DFT results

amorphous InGaZnO4 of low density (5.53 g/cm³), O atom (bonded to 3 In; 3.96 Å from the defect) at interstitial H (charge -1; as a hydroxyl; nearest metals In at 2.5 Å, In at 2.7 Å, Ga at 2.9 Å, In at 3.0 Å and Ga at 3.0 Å) by r²SCAN (remark: not checked against measurements; a learned potential made the glass; it may ionize in a larger cell; metals trap two of the electrons, and in HSE06 such forms are almost never as stable as charge +1; without the cell's charged background, about 0.2 eV higher per unit of positive charge; with the core hole its sign may differ) -> initial-state O 1s binding-energy shift (relative to its element's mean in the defect-free film) -0.87 eV, initial-state O 1s binding-energy shift (relative to the same atom without the defect) -0.61 eV